Calculated properties

Formula; Space group; System; Method; Remark; Result
tetragonal Ag-Cu-Al compound AgCu₂Al₂; P4/mbm, No. 127; -; PBEsol; -; mean atomic volume 14.0 Å^3/atom
delafossite CuInO2; R-3m; Ca substituting for In, 1 in 7; r2SCAN; -; "M_tot per cell 1 μ_B; largest atomic spin magnetic moment 0.133 μ_B"
monoclinic Rb₂CaZn₂SeS₃; Cm, No. 8; -; PBEsol; -; "modulus of rigidity (Hill average) 18.80 GPa; isotropic Young's modulus in the Voigt–Reuss–Hill (VRH) scheme 47.06 GPa; frequency of the highest optical mode at Γ in the computed cell 321.5 cm-1; alloy formation enthalpy from the C2/m parent compounds Rb₂CaZn₂Se₄ and Rb₂CaZn₂S₄ -0.960 meV/atom; VRH Poisson's ratio 0.251; longitudinal sound velocity vl (polycrystalline) 3.851 km/s"
tetragonal Y-Ni-Al compound YNi₂Al₂ (100); I4/mmm, No. 139; slab thickness = 5.9 Å; PBEsol; -; workfunction 4.11 eV
monoclinic Cu₂ZnSnSe₃Te; Cm, No. 8; P_Te, substituted fraction x = 1/4; r²SCAN+rVV10; -; electronic DOS in a window of about ±0.4 eV centered on the Fermi energy 0.278 states/eV per atom
Nb4SiC2; Cmcm; In substituting for Si, 1 in 6; PBEsol; -; electronic DOS in a window of about ±0.4 eV centered on the Fermi energy 0.412 states/eV per atom
B11 TiAu; -; Pt_Au, substituted fraction x = 1/16; PET-MAD-S 1.6 (machine-learned potential); -; substitution energy E_sub -0.78 eV
tetragonal Gd-Ag compound GdAg₂ (110); I4/mmm, No. 139; slab thickness = 13.0 Å; PBEsol; -; surface energy per unit area 0.98 J/m^2
monoclinic In₃GaS₄ (indium gallium sulfide); P2/m, No. 10; Se_S (site 1 of 4), substituted fraction x = 1/16; HSE06; doubtful: it includes the strain energy of another functional's geometry; substitution energy E_sub 0.07 eV
orthorhombic NbPtGe (niobium platinum germanide); Pnma, No. 62; -; PET-OMat-S (machine-learned potential); -; formation energy per atom -0.55 eV/atom
CdHg2Te3; P3m1; Au substituting for Hg (site 3 of 4), 1 in 12; PBEsol; doubtful: it includes the strain energy of another functional's geometry; substitution energy E_sub 1.10 eV
orthorhombic Ni-Au-Sn compound NiAuSn₂ (010); Pmmn, No. 59; slab thickness = 9.0 Å; HSE06; -; workfunction 4.56 eV
hexagonal Hf₄SnC₂Bi; P6̄m2, No. 187; Al_Sn, substituted fraction x = 1/4; HSE06; doubtful; substitution energy E_sub 0.17 eV
tetragonal La-Rh-Ga compound LaRhGa; P4/nmm, No. 129; -; r²SCAN+D3(BJ)+SOC; -; mean atomic volume 22.0 Å^3/atom
monoclinic Sn₂OF₅; C2/m, No. 12; Se_O, substituted fraction x = 1/4; HSE06; -; substitution energy E_sub 3.45 eV
monoclinic Cs₂PbSn₂Te₄ (cesium lead tin telluride); C2/m, No. 12; -; PET-MAD-S 1.6 (machine-learned potential); -; "modulus of rigidity (Hill average) 9.62 GPa; isotropic Young's modulus in the Voigt–Reuss–Hill (VRH) scheme 24.41 GPa; VRH Poisson's ratio 0.268; longitudinal sound velocity vl (polycrystalline) 2.340 km/s; vt (polycrystal) 1.317 km/s; Debye temperature derived from elastic moduli 126.9 K"
monoclinic In₄Ga₃As₇ (indium gallium arsenide); Cm, No. 8; Al_In (site 3 of 4), substituted fraction x = 1/12; r2SCAN; -; "lattice parameter along the a axis 18.16 Å; cell length b 4.167 Å; c lattice constant 10.22 Å; average distance from the impurity site to the 4 nearest atoms 2.470 Å; volume change per atom -1.069 %"
cubic palladium silicide (Pd₂Si); Fm3̄m, No. 225; (111) face, slab thickness = 13.1 Å; r²SCAN+SOC; -; electronic DOS in a window of about ±0.2 eV centered on the Fermi energy 0.415 states/eV per atom
rhombohedral Sn₂HfSiO₆; R3, No. 146; 2D sheet, 4-layer stack; rVV10; doubtful; VBM depth below vacuum 4.61 eV
monoclinic Na₆CdGe₂ (sodium cadmium germanide); C2/m, No. 12; (010) face, slab thickness = 10.4 Å; r2SCAN; -; workfunction 3.15 eV
orthorhombic Sr-Mg-Ag-Al compound SrMgAgAl₂ (010); Imm2, No. 44; slab thickness = 6.8 Å; HSE06; -; workfunction 3.52 eV
GeSi6C; R3m; (11-20) surface, 7.4 Å film; LDA; doubtful: it includes the strain energy of another functional's geometry; surface energy per unit area 1.36 J/m^2
La2Au3Zn4Ga; P-4m2; Al substituting for Zn (site 1 of 3), 1 in 16; vdW-DF2; -; electronic DOS in a window of about ±0.4 eV centered on the Fermi energy 0.639 states/eV per atom
Ti7Al; Fm-3m; Si substituting for Al, 1 in 4; optPBE-vdW; -; electronic DOS in a window of about ±0.4 eV centered on the Fermi energy 1.494 states/eV per atom